First-principles data

| Formula | Space group | Case | Functional | Largest shift of a host atom [Å] |
|---|---|---|---|---|
| orthorhombic Ta-Nb-Mo-Al compound TaNbMoAl9 | Fmm2, No. 42 | neutral H interstitial, 36-atom cell | r2SCAN | 0.161 |
| Zr2TiRh3 | Immm | neutral Zr interstitial, 36-atom cell | r2SCAN | 1.276 |
| orthorhombic BeB2C2 | Pmmn, No. 59 | neutral Li interstitial, 40-atom cell | r2SCAN | 0.256 |
| monoclinic CaLa3Fe4O12 (calcium lanthanum iron oxide) | Pm, No. 6 | neutral O vacancy (site 2 of 8), 40-atom cell | r2SCAN | 0.130 |